At the r²SCAN+rVV10 level, Li2Ga2GeS6 (No. 43) shows a formation energy of -0.9 eV per atom. At the r2SCAN level, tetragonal SiS2 (No. 122) shows a formation energy of -0.7 eV per atom. Experiment gives SiS2 (Ibam) a formation enthalpy of -250.6 kJ/mol (298 K). According to r²SCAN+rVV10, La4Cu2O (No. 139) has a formation energy of -0.9 eV per atom. At the r2SCAN level, Co4Ga3Ge (No. 146) shows a formation energy of -0.1 eV per atom. At the r2SCAN level, Sc2ZnSi2 (C2/m) shows a formation energy of -0.7 eV per atom. According to r2SCAN, Li3Sc5O8 (P-4m2) has a formation energy of -3.2 eV per atom. According to r²SCAN+U, Na3MoO4 (No. 31) has a formation energy of -2.0 eV per atom. According to r2SCAN, MnCN2 (R-3m) has a formation energy of -0.3 eV per atom.